Calculated properties

According to r²SCAN+rVV10 and r²SCAN, Ba<sub>5</sub>OSe<sub>4</sub> (I4, No. 79) has an elastic constant C<sub>16</sub> of -8.0 GPa.
At the r2SCAN meta-GGA level, Sr<sub>3</sub>In(BO<sub>3</sub>)<sub>3</sub> (R-3, No. 148) shows a calculated bandgap of 4.51 eV.